Calculated properties

tetragonal Pd2CuSn [P4/mmm] | r2SCAN meta-GGA | Pd–Cu nearest-neighbor distance 2.77 angstrom | Pd–Sn nearest-neighbor distance 2.77 angstrom
hexagonal NbTcSi [P-62m] | r2SCAN meta-GGA | magnitude of the Tc quadrupole coupling constant 23.7 MHz | highest pure quadrupole resonance frequency of technetium 3.94 MHz